Simulation summary

Q: What does r2SCAN+rVV10 give for B3 aluminum antimonide?
A: The compression modulus is 57 GPa.
As measured, AlSb (F-43m) has a bulk modulus of 58.2 GPa (zincblende).

Task: estimate the DFT (r2SCAN) result for a (112)-oriented surface of Si2BP in #24 (remark: may be polar).
Answer: surface energy 1.53 J/m^2

Q: What does DFT (r2SCAN) give for Hf3TlC2 in #194?
A: The V/N is 16.0 Å^3/atom.

Q: What does PBEsol+DMFT at 600 K with a fixed double counting, paramagnetic give for MnRhSi in #62?
A: The Eg (DMFT, paramagnetic) is 0.0 eV, the largest single-axis instantaneous local moment from dynamical mean-field theory is 3.62 Bohr magnetons and the largest long-lived local moment along one axis in paramagnetic DMFT is 3.45 Bohr magnetons.

Q: What does hybrid DFT (HSE06) give for Ge7SiTe8 in #225 (remark: without spin-orbit coupling)?
A: The calculated bandgap energy is 0.06 eV.

Task: estimate the hybrid DFT (HSE06) result for Na4BaSb2 in #166.
Answer: calculated direct band gap 1.44 eV

Task: estimate the DFT (r2SCAN) result for rock-salt yttrium monosulfide.
Answer: enthalpy of formation -2.26 eV per atom

Q: What does hybrid DFT (HSE06) give for wurtzite cadmium selenide?
A: The calculated direct band gap is 1.58 eV.
When it is measured, the band gap is 1.73 eV (bulk).